Simulation summary

When a surface Zr atom (bonded to 6 O, and to O of the adsorbate; 1.3 Å below the adsorbate-free surface's top heavy atom) beside intact adsorbed H2O on bare monoclinic ZrO2(-111) (coverage 0.75 per nm²) is calculated with r²SCAN ΔSCF on r²SCAN+rVV10 geometries (remark: its lab check passed, but had no case like this; at best metastable, as a reacted form is lower; less sure for a transition metal in a compound), the core-level Zr 3d5/2 binding-energy shift (relative to the substrate's own line) is 0.08 eV, the initial-state part of the Zr 3d5/2 shift (relative to the substrate's own line) is -0.04 eV and the final-state (screening) part of the Zr 3d5/2 shift (relative to the substrate's own line) is 0.12 eV.